DFT results

formula, case, functional, remark, result
interstitial H2 in amorphous InGaZnO_x (In:Ga:Zn = 2:1:1), -, DFT-HSE06, a learned potential made the glass; not checked against measurements, spread (1σ) over sites adjacent to voids in the lowest elementary-step barrier for H2 cleavage into one cation-bound H and a hydroxyl at charge 0 0.18 eV; std. dev. among sites neighboring voids of the lowest single-hop Ea for H2 migration (charge 0) 0.32 eV
Si(110):Cl, "reaction GeH4(g) + Cl* → H* + GeH3Cl(g) (exchange with a surface group; the two bonds swap partners) at a surface Si atom, 1.25 nm² supercell", r2SCAN+rVV10, not checked against measurements; includes the strain of a crowded layer, "E_ads of the unreacted molecule (negative = bound) -0.16 eV; net reaction energy including product desorption, from separated reactants to separated products -0.19 eV; ΔE_rxn from the separated reactants to the adsorbed products, prior to desorption -0.46 eV; energy required to desorb the gaseous product 0.27 eV"
"Ru (0001), bare", "reaction HfCpCl3 → C5H4Cl3Hf* + H* (by C-H scission; HfCpCl3 = trichloro(cyclopentadienyl)hafnium) at a full inhibitor layer of (dimethylamino)trimethylsilane (bound by SiMe3(NMe2) → SiC5H14N* + ½ H2; 1.9 per nm²), surface cell area 1.57 nm²", rev-vdW-DF2//r2SCAN+rVV10, "not checked against measurements; the inhibitors move aside, over an unknown barrier; the top may be a constrained point on the way into the layer", "transition-state energy relative to the separated reactants 0.40 eV; ΔETS, inhibited minus uninhibited surface, each at its best site 2.38 eV"
"Si3N4(0001) (β phase, NH2: 6.0 nm⁻², NH: 6.0 nm⁻²)", "N atom (in C6H19HfN4; bonded to H, N and Hf; accepting an H bond from N) of the adsorbed product of the step N-Hf(NEtMe)3* + N2H4 → N-Hf(NEtMe)2(NHNH2)* + HNEtMe (earlier: Hf(NEtMe)4 binds at N-H and loses NEtMe as HNEtMe), coverage 0.67 × 10¹⁴ cm⁻²", r2SCAN ΔSCF on r2SCAN+rVV10 geometries, "its lab check passed, but had no case like this; the product may have lower forms", "N 1s core ionization energy (relative to the vacuum level of the surface with no adsorbate, calibrated using one experimental peak) 402.08 eV; nitrogen 1s core-electron binding energy shift (ΔCEBE) from the same level in the substrate 1.66 eV; N 1s initial-state shift vs. the substrate line 1.10 eV; N 1s core-level shift from the substrate line (final-state part only) 0.56 eV"